DFT results

According to DFT-PBEsol, niobium incorporated on the tantalum sublattice (Nb_{Ta}) in a sheet of TaTe2 (on 1 of 12 sublattice sites) has an E_vac − EF of 4.94 eV.
At the r²SCAN+rVV10 level, Sr3Ni4Sb4 (#121) shows an average DOS within approximately ±0.4 eV of the Fermi level of 0.615 states/eV per atom.